First-principles data

B3PW91 predicts that SiC₃O₈ (C2, monoclinic) has a calculated VBM–CBM gap of 9.4 eV.
PET-OMAD-S (machine-learned potential) predicts that LaRhPdP₂ (P4/nmm, tetragonal) has an isotropic shear modulus μ (Hill approximation) of 52.05 GPa, a VRH Young's modulus of 139.1 GPa, an elastic modulus C11 of 201.0 GPa, an elastic modulus C12 of 115.7 GPa, an elastic modulus C13 of 101.7 GPa and an elastic modulus C33 of 238.2 GPa.
r2SCAN+SOC predicts that ordered ScAs₀.₅Sb₀.₅ (C2/m, monoclinic) has a mean atomic volume of 23 Å³/atom.
r²SCAN predicts that Ti₃Al₇ (P-1, triclinic) has an electronic density of states near the Fermi level (within about 0.4 eV) of 0.437 states/eV per atom.
r²SCAN predicts that the neutral Pt vacancy (site 3 of 3) in Ca₂MgPt₄Al₃ (P-4m2, tetragonal) (40-atom cell) has an avg. 1NN radial relaxation around the defect (+ outward, − inward) of 0.018 angstrom and a max. displacement of host atoms of 0.225 angstrom.
HSE06 predicts that a Zn-on-Al substitution (next to 5 Al, 8 Cu and 1 Zr) in ZrCu₇Al₅ (Cm, monoclinic) (1 in 10) has an electronic density of states near the Fermi level (within about 0.4 eV) of 0.246 states/eV per atom.
HISS gives Y₅Sc₃C₂N₂S₄ (Cm, monoclinic) a mean atomic volume of 17 Å³/atom.
HSE06 predicts that MgZn5S5Se (Pm) has a calculated largest E_g near the Fermi energy of 3.088 eV and a calculated gap between the highest occupied and lowest unoccupied levels of 3.088 eV.
SevenNet-0 (machine-learned potential) gives Ga substituting for N in AgBC4N4 (P-43m) (1 in 16) an energy of substitution of 2.5 eV.
HSE06 predicts that an AgSn₂Sb(11-20) slab (R-3m, rhombohedral) (6.3 Å film) (remark: doubtful: it includes the strain energy of another functional's geometry) has a surface energy per unit area of 0.5 J m⁻².
r²SCAN predicts that Sb substituting for Zn in AgZn2InS4 (I-42m) (1 in 10) has an a-axis lattice constant of 5.707 angstrom, a lattice parameter c of 11.02 angstrom, a mean dopant-site bond length (CN = 4) of 2.725 angstrom and a per-atom volume change ΔV/V_0 of 2.357 %.
HSE03 gives a freestanding sheet of Mg₂NiBr₆ (C2/m, monoclinic) (2 layers) a total magnetic moment per atom of 0.2 μB/atom.
HSE06 gives the neutral Y vacancy in Y₂PtNi₃Si₄ (P-4m2, tetragonal) (30-atom cell) an electronic density of states near the Fermi level (within about 0.4 eV) of 0.380 states/eV per atom.
HSE06 predicts that a Sc₂Te₃(0001) slab (R-3c, rhombohedral) (13.2 Å film) has a conduction band minimum below the vacuum level of 4.9 eV.
PBEsol predicts that antiperovskite Sr3SnO (Pm-3m) has a bulk modulus of 49 GPa.
PBEsol+DMFT gives neutral antisite Mo on the Nb sublattice (site 2 of 2) in ZrNb₂MoS₈ (P3m1, trigonal) (36-atom cell) a long-time d-shell moment in the paramagnet (maximum over sites) of 0.268 μ_B and a highest instantaneous on-site magnetic moment of the d electrons of 1.768 μ_B.